- CuSc₂O₃(TeO₃) (Pca2₁, orthorhombic): r2SCAN+rVV10 average volume per atom 11.8 Å³ per atom